surface-bound CH2C(CH)N on aluminum-terminated θ-CuAl2(001); rev-vdW-DF2 (remark: this method missed its lab check; the surface itself rearranges); reaction energy to form it from the gases CH4, NH3 and H2: 2.90 eV